Simulation summary

alpha-aluminum oxide, complex formed by the O self-interstitial and substitutional Y on the Al site, charge +2, spin 1, about C1 symmetry, nucleus: O with 3 Al at 1.88 to 2.00 Å and 1 O at 2.16 Å, with the most spin; r2SCAN on HSE06 geometries (remark: in a test radical the isotropic part was over 25% off the all-electron value); isotropic part of the ¹⁷O hyperfine tensor -43.0 MHz; axial component of the ¹⁷O hyperfine tensor, (A∥ − A_iso)/2 -49.8 MHz
monoclinic hafnia in P2_1/c, complex formed by a N interstitial defect and substitutional Ti on the Hf site, charge +2, spin 1/2, about C1 symmetry, nucleus: O with 1 N at 1.35 Å, 1 Ti at 2.18 Å and 2 Hf at 2.30 to 2.43 Å, 1.35 Å from the atom with the most spin; HSE06; isotropic part of the ¹⁷O hyperfine tensor -16.6 MHz; axial component of the ¹⁷O hyperfine tensor, (A∥ − A_iso)/2 -25.7 MHz; nuclear quadrupole coupling constant of ¹⁷O -11.2 MHz; EFG asymmetry parameter η 0.25; Voronoi spin population of the atom 0.134 electrons; s-projected spin magnetization within the atom's PAW sphere 0.002 electrons
monoclinic ZrO2 in P21/c, Cl on O's site next to a vacancy of O, charge +2, spin 1/2, on the O site with 3 Zr at a mean 2.09 Å and the O site with 3 Zr at a mean 2.09 Å, about C1 symmetry, nucleus: O with 3 Zr at 2.10 to 2.14 Å, 4.71 Å from the atom with the most spin; DD-PBE0 on HSE06 geometries; isotropic part of the ¹⁷O hyperfine tensor -5.80 MHz; axial component of the ¹⁷O hyperfine tensor, (A∥ − A_iso)/2 -3.26 MHz; nuclear quadrupole coupling constant of ¹⁷O 0.78 MHz; Voronoi spin population of the atom 0.042 electrons